Calculated properties

| compound | case | theory | remark | work function of the bare surface [eV] |
|---|---|---|---|---|
| pristine Al(111) | ordered monolayer of the sulfonic acid C18H38O3S (R-SO3H → RSO3* + ½ H2, R = octadecyl), surface density 4.15 molecules per nm², 2 in each cell | BEEF-vdW on rev-vdW-DF2 geometries | not checked against measurements | 4.27 |
| pristine Ir(111) | ordered monolayer of the alcohol C10H5F17O (R-OH → RO* + ½ H2, R = 1H,1H,2H,2H-perfluorodecyl), surface density 3.14 molecules per nm², 2 in each cell | optB88-vdW on rev-vdW-DF2 geometries | not checked against measurements; noisy by about 0.05 eV | 5.78 |